First-principles data

crystal & case & functional & remark & result \\
\hline
reaction Mo(PhMe)* → Mo* + PhMe* on Mo(110) & - & r2SCAN+rVV10//rev-vdW-DF2 & the same calculation in rev-vdW-DF2 missed its lab check & Ea from the adsorbed reactant 0.48 eV \\
H-transfer step from adsorbed CH₃NH₂ to the Rh(111) surface, CH₃NH₂* → CH₂NH₂* + H* & - & r2SCAN+rVV10//rev-vdW-DF2 & the same calculation in rev-vdW-DF2 missed its lab check; the slab's lower magnetic state isn't used & Ea from the adsorbed reactant 0.72 eV; transition-state energy referenced to the vapor-phase reactant -0.78 eV \\
H-elimination step cyclo[CH₂CH₂CH₂CH₂CH]* → cyclo[CH₂CH₂CH₂CHCH]* + H* on an Ir(211) slab & - & r2SCAN+rVV10//rev-vdW-DF2 & the same calculation in rev-vdW-DF2 missed its lab check & Ea from the adsorbed reactant 0.02 eV \\
CHC(ads) → CH(ads) + C(ads) on Ru(10-11) & - & r2SCAN+rVV10//rev-vdW-DF2 & the same calculation in rev-vdW-DF2 missed its lab check & Ea from the adsorbed reactant 0.52 eV \\
the reaction Al(C2H5)I* → Al(C2H5)* + I* on Al-terminated γ-TiAl(110) & - & RPBE//rev-vdW-DF2 & - & Ea from the adsorbed reactant 0.04 eV \\
reaction Al(acac)(CH3)* → Al(acac)* + CH3* on Al/Sc-terminated Al3Sc(111) & acac: acetylacetonate & r2SCAN+rVV10//rev-vdW-DF2 & the same calculation in rev-vdW-DF2 missed its lab check & Ea from the adsorbed reactant 1.11 eV \\
the reaction SiH2OH* → SiH2* + OH* on Si-terminated tetragonal MoSi2(112) & - & optB88-vdW//rev-vdW-DF2 & the same calculation in rev-vdW-DF2 missed its lab check & Ea from the adsorbed reactant 0.10 eV \\
the reaction CH3C(CH)NH2* → CH3C(C)NH2* + H* on Co(0001) & - & rev-vdW-DF2 & this method missed its lab check & Ea from the adsorbed reactant 0.45 eV \\
reaction cyclo[CCHCHCHCH]* → CHCHCHCHC* on N/Ti-terminated TiN(100) & - & r2SCAN+rVV10//rev-vdW-DF2 & the same calculation in rev-vdW-DF2 missed its lab check & Ea from the adsorbed reactant 1.93 eV \\
the reaction RuH(PF3)2* → Ru(PF3)2* + H* on Ru/Si-terminated CsCl-type RuSi(110) & - & optB88-vdW//rev-vdW-DF2 & the same calculation in rev-vdW-DF2 missed its lab check & Ea from the adsorbed reactant 0.61 eV \\
CH₃NCH₂* dissociation to CH₃N* + CH₂* on CoSi₂(111)-Si & - & optB88-vdW//rev-vdW-DF2 & the same calculation in rev-vdW-DF2 missed its lab check & Ea from the adsorbed reactant 1.02 eV; transition-state energy referenced to the vapor-phase reactant -0.45 eV \\
SiF₃I* dissociation into SiF₂I* and F* on the Si-terminated C49-TiSi₂(021) surface (a < c < b) & - & rev-vdW-DF2 & this method missed its lab check; the path may rise further; only an estimate, as no saddle converged & Ea from the adsorbed reactant 0.30 eV; transition-state energy referenced to the vapor-phase reactant 0.00 eV \\